Calculated properties

r²SCAN+rVV10 predicts that the reaction Hf-O + H2S → Hf-SH + H-O of one molecule with one Hf-O bond in HfSiO4 with an amorphous structure (at one 2.02 Å bond picked as typical, with the attacked Hf bonded to 6 O, and the leaving O to 3 Hf at angles of 113° and 147° to the bond, with the molecule beside it, before it reacts) (remark: a learned potential made the glass; other bonds change too) has a Hf···O separation of the attacked centre and the leaving atom of 2.02 angstrom, a Hf–S_mol distance at the attacked Hf of 4.39 angstrom, a S–H distance (S from the molecule, H the transferred atom) of 1.34 angstrom and an internuclear distance r from the migrating H to the leaving-group O of 2.96 angstrom.
r²SCAN+rVV10 predicts that the reaction Hf-O + HF → Hf-F + H-O of one molecule with one Hf-O bond in La2Hf2O7 with an amorphous structure (at one 2.3 Å bond picked as typical, with the attacked Hf bonded to 7 O, and the leaving O to 3 Hf and 2 La at angles of 80°, 93°, 99° and 159° to the bond, in the product) (remark: a learned potential made the glass; other bonds change too; the molecule falls apart with no barrier; the attacked bond doesn't fully break) has a Hf···O separation of the attacked centre and the leaving atom of 2.29 angstrom, a Hf–F_mol distance at the attacked Hf of 2.35 angstrom, a F–H distance (F from the molecule, H the transferred atom) of 1.72 angstrom and an internuclear distance r from the migrating H to the leaving-group O of 0.98 angstrom.